WMo, (001) film, thickness ≈ 10 Å, indexed as {211} in the underlying cubic cell; r2SCAN meta-GGA; density of states within about 0.2 eV of the Fermi energy: 0.624 states/eV per atom
FeNbO4 (Cmmm, orthorhombic); revPBE (remark: not the ground state; doubtful); density of states within about 0.2 eV of the Fermi energy: 0.139 states/eV per atom; electron spin polarization in an energy window around E_F: -33.00 %
CuSnO2 (P4mm, tetragonal); PBE+D3(BJ); density of states within about 0.2 eV of the Fermi energy: 0.436 states/eV per atom; average electron speed at the Fermi level: 3.379 10⁵ m/s
ScAg2 (I4/mmm); optB88-vdW; density of states within about 0.2 eV of the Fermi energy: 0.414 states/eV per atom; average electron speed at the Fermi level: 5.071 10⁵ m/s
(100) SrSnP surface (P4/nmm, tetragonal), 8.6 Å thick layer; r2SCAN meta-GGA (remark: doubtful: the k-mesh, or the interpolation on it, may be too coarse); density of states within about 0.2 eV of the Fermi energy: 0.307 states/eV per atom
La3Sc, (0001) film, thickness ≈ 8 Å; DFT (PBEsol); density of states within about 0.2 eV of the Fermi energy: 2.002 states/eV per atom
Ni2CuSn (Ama2, orthorhombic); DFT (PBEsol); density of states within about 0.2 eV of the Fermi energy: 0.582 states/eV per atom
(11-20) BaAlSi surface (P-6m2, hexagonal), 6.4 Å thick layer; r2SCAN meta-GGA (remark: doubtful); density of states within about 0.2 eV of the Fermi energy: 0.395 states/eV per atom
RuIr (R-3m), (11-20) surface, 4.0 Å film; rev-vdW-DF2; density of states within about 0.2 eV of the Fermi energy: 1.119 states/eV per atom
Ba2N (R-3m), (11-20) surface, 9.8 Å film; AM05; density of states within about 0.2 eV of the Fermi energy: 0.375 states/eV per atom
ZrGa3, (100) film, about 10 Å thick, with Cd for the outermost Ga; r2SCAN meta-GGA; density of states within about 0.2 eV of the Fermi energy: 0.583 states/eV per atom
NiTi2, (111) film, thickness ≈ 10 Å, W substituted for the outermost Ti; DFT (PBE); density of states within about 0.2 eV of the Fermi energy: 1.267 states/eV per atom
TiPtCuAl3 (Amm2, orthorhombic); DFT (PBE); density of states within about 0.2 eV of the Fermi energy: 0.466 states/eV per atom
NaBi, (110) film, thickness ≈ 12 Å, indexed as {100} in the underlying cubic cell; RPBE (remark: doubtful); density of states within about 0.2 eV of the Fermi energy: 0.615 states/eV per atom
(001) Ta2NbSi6 surface (C222, orthorhombic), 19.8 Å thick layer; DFT (PBEsol); density of states within about 0.2 eV of the Fermi energy: 0.572 states/eV per atom
Ni3Fe (Pmmn), (100) surface, 4.1 Å film; DFT (PBE); density of states within about 0.2 eV of the Fermi energy: 1.286 states/eV per atom; electron spin polarization in an energy window around E_F: -70.34 %; largest on-site spin moment: 2.929 Bohr magnetons